compound & space group & functional & formation energy per atom [eV/atom] \\
\hline
Ba2GeSiP4 & P1 & r²SCAN & -0.72 \\
Mo$_5$Si$_2$ & I$\bar{4}$m2 & r²SCAN & -0.29 \\